DFT results

1. U2Co2Sn (P4/mbm), (100) surface, 3.6 Å film: r2SCAN meta-GGA (remark: doubtful) density of states within about 0.2 eV of the Fermi level 0.803 states/eV per atom, spin polarisation near the Fermi level 38.64 %, largest spin moment on one atom 2.627 μB
2. magnesium metasilicate post-perovskite (110) (#63), 5.2 Å thick: DFT (PBEsol) ionization energy 6.80 eV